At the GGA-PBEsol level, LiAgGeO3 (space group P212121) (remark: doubtful: the cell and its end members may not have kept one structure) shows an enthalpy of mixing ΔH_mix from the P212121 end members Ag2GeO3 and Li2GeO3 of -2.980 meV/atom.
According to GGA-PBEsol, monoclinic LiAg3Ge2O6 (space group P2_1) (remark: doubtful: the cell and its end members may not have kept one structure) has an enthalpy of mixing ΔH_mix from the P212121 end members Ag2GeO3 and Li2GeO3 of 4.821 meV/atom.